{"formula": "GaNi3Mg2", "sg": "R-3m", "case": "neutral Mg-site vacancy, 24-atom simulation cell", "xc": "vdW-DF-cx", "D(E) averaged from about 0.4 eV below to about 0.4 eV above E_F [states/eV per atom]": 0.608}